freestanding (-101)-oriented monoclinic ZrO2 (P21/c) thin film with a thickness of 8 cation layers, both surfaces substituted, each with 1 × (3 O → 2 N) per 35 Å² / r2SCAN+rVV10 (remark: not checked against measurements; the k-mesh can miss a band edge) / ionisation potential averaged over the two faces: 6.37 eV / mean electron affinity of the two faces: 2.58 eV / computed energy band gap (counting any surface states): 3.8 eV